crystal  symmetry  system  method  remark  net spin magnetisation per cell [μ_B]  maximum site-projected spin moment [μ_B]
La2Y2Lu2O9  P3m1  F_O (next to 3 La and 1 Lu), 1 in 27  GGA-PBE  -  1  0.054
ZnSe  I-4m2  neutral H_i, under +1.2% of biaxial strain in the (001) plane, 32-atom cell  GGA-PBEsol  -  0.926  0.211
α-quartz SiO2  P3221  B_Si, 16.7% B  PW91  -  1  0.164
HfTi2Si3C6  P31m  neutral V_Ti, 36-atom cell  GGA-PBEsol  doubtful: the moment doesn't fit the electron count, so bands are partly filled on this k-mesh  1.882  0.339
ordered ZnS0.5Se0.5  P3m1  Fe_Zn (next to 3 S and 1 Se), under +3% of biaxial strain in the (0001) plane, 1 in 18  GGA-PBE  -  4.001  3.330
AlBN2  Cm  neutral V_B, 32-atom cell  rev-vdW-DF2  -  3  0.613
PbSi4C5  I-4  neutral V_Si, 30-atom cell  GGA-PBEsol  -  2  0.324
β-InSe  P63/mmc  neutral In_Se, 32-atom cell  r²SCAN+D3(BJ)  doubtful: the moment doesn't fit the electron count, so bands are partly filled on this k-mesh  0.739  0.123
Tl2SiF6  Fm-3m  neutral V_F, 36-atom cell  GGA-PBEsol  -  1  0.046
HfZrO4  Pc  N substituting for O (site 4 of 4), 1 in 16  GGA-PBEsol  -  1  0.477
In3GaSe3S  P3m1  neutral In_Se (site 1 of 3), 32-atom cell  PBE+D3(BJ)  doubtful  0.334  0.039
RbAu  Pm-3m  Hg substituting for Au, 1 in 16  RPBE  doubtful  0.077  0.012